First-principles data

We ran DFT (PBE) on MnFeTe2 (11-20) (space group P-3m1, #164) (thickness t = 6.2 Å) and found that its density of states within about 0.2 eV of the Fermi level is 1.113 states/eV per atom and its largest spin moment on one atom is 3.638 μB.

When the (11-20) surface of Al2CS (space group R-3m) (8.0 Å film) is calculated with rev-vdW-DF2 (remark: doubtful), the density of states within about 0.2 eV of the Fermi level is 0.070 states/eV per atom.

We ran WC on NbMo (1 0 0) (space group Cmmm, #65) (thickness t = 12.9 Å) (remark: doubtful) and found that its density of states within about 0.2 eV of the Fermi level is 0.995 states/eV per atom.

We ran r2SCAN meta-GGA on the (0 0 1) surface of testibiopalladite (PdSbTe) (thickness t = 10.0 Å) and found that its density of states within about 0.2 eV of the Fermi level is 0.409 states/eV per atom.

When antifluorite diiridium phosphide (1 1 1) (thickness t = 6.5 Å) is calculated with DFT (PBE), the density of states within about 0.2 eV of the Fermi level is 0.525 states/eV per atom.

When tetragonal rutile vanadium dioxide (1 0 0) (thickness t = 11.3 Å) is calculated with vdW-DF2, the density of states within about 0.2 eV of the Fermi level is 0.411 states/eV per atom, the spin polarisation near the Fermi level is 98.25 % and the largest spin moment on one atom is 1.284 μB.

We ran DFT (PBE) on a film with its surfaces parallel to the (11-20) planes of NbB2 (niobium diboride) (roughly 9 angstroms thick) and found that its density of states within about 0.2 eV of the Fermi level is 0.310 states/eV per atom.

We ran BLYP on the (1 1 1) surface of Mo (molybdenum) (thickness t = 5.4 Å) and found that its density of states within about 0.2 eV of the Fermi level is 1.380 states/eV per atom.

We ran DFT-LDA on a film with its surfaces parallel to the (100) planes of NiPt (film thickness ~9 Å, {111}-oriented with respect to the parent cubic axes, Ru in place of the outermost Pt) and found that its density of states within about 0.2 eV of the Fermi level is 1.985 states/eV per atom, its spin polarisation near the Fermi level is -10.13 % and its largest spin moment on one atom is 0.600 μB.

We ran r2SCAN meta-GGA on a sheet of Ni2SeTe (space group P4mm) (3 layers) and found that its density of states within about 0.2 eV of the Fermi level is 0.997 states/eV per atom.

When a 2D form of TiSn2Se6 (space group R-3, #148) (thickness of 2 layers) is calculated with DFT-LDA (remark: doubtful: the cells may differ in a second way, such as a distortion that only some of them made, so their differences needn't come from the stated change), the density of states within about 0.2 eV of the Fermi level is 0.334 states/eV per atom.

We ran r2SCAN meta-GGA on the (11-20) surface of NiAg (space group P-6m2) (4.0 Å film) (remark: doubtful) and found that its density of states within about 0.2 eV of the Fermi level is 0.827 states/eV per atom and its largest spin moment on one atom is 0.842 μB.

When FeCoB2 (0 1 0) (space group Amm2, #38) (thickness t = 8.6 Å) is calculated with DFT (PBE), the density of states within about 0.2 eV of the Fermi level is 0.807 states/eV per atom, the spin polarisation near the Fermi level is -53.27 % and the largest spin moment on one atom is 2.071 μB.

When the (1 1 1) surface of Ni (nickel) (thickness t = 4.1 Å) is calculated with DFT (PBE), the density of states within about 0.2 eV of the Fermi level is 1.935 states/eV per atom, the spin polarisation near the Fermi level is -81.03 % and the largest spin moment on one atom is 0.675 μB.

We ran r2SCAN+D3(BJ) on the (110) surface of LiAg2Cd (space group Fm-3m) (11.7 Å film) (remark: doubtful) and found that its density of states within about 0.2 eV of the Fermi level is 0.322 states/eV per atom.

We ran r2SCAN meta-GGA on Re3N (11-20) (space group P-6m2, #187) (thickness t = 5.6 Å) and found that its density of states within about 0.2 eV of the Fermi level is 0.539 states/eV per atom.

We ran DFT (PBE) on In4GaAs2Bi3 (1 0 0) (space group I-4m2, #119) (thickness t = 9.2 Å) (remark: doubtful) and found that its density of states within about 0.2 eV of the Fermi level is 0.076 states/eV per atom.

We ran r2SCAN meta-GGA on VGeSn (0 1 0) (space group Fdd2, #43) (thickness t = 4.5 Å) and found that its density of states within about 0.2 eV of the Fermi level is 0.655 states/eV per atom, its spin polarisation near the Fermi level is 39.41 % and its largest spin moment on one atom is 0.451 μB.

When the (10-10) surface of WMo2 (space group P-3m1) (3.8 Å film) is calculated with DFT (PBEsol), the density of states within about 0.2 eV of the Fermi level is 1.090 states/eV per atom.

When a film with its surfaces parallel to the (110) planes of AuIn (approx. thickness 8 Å, Cu instead of the outermost Au) is calculated with DFT (PBEsol) (remark: doubtful), the density of states within about 0.2 eV of the Fermi level is 0.383 states/eV per atom.

We ran r2SCAN meta-GGA on the (0001) surface of hcp Ru (space group P63/mmc) (10.7 Å film) and found that its density of states within about 0.2 eV of the Fermi level is 1.106 states/eV per atom.

When α-zirconium is calculated with r2SCAN meta-GGA, the density of states within about 0.2 eV of the Fermi level is 0.851 states/eV per atom and the mean Fermi velocity is 3.384 10⁵ m/s.

We ran DFT (PBE) on the (1 1 0) surface of Au (gold) (thickness t = 17.3 Å) and found that its density of states within about 0.2 eV of the Fermi level is 0.283 states/eV per atom.

When TaMoC2 (11-20) (space group P-6m2, #187) (thickness t = 7.4 Å) is calculated with r2SCAN meta-GGA, the density of states within about 0.2 eV of the Fermi level is 0.561 states/eV per atom.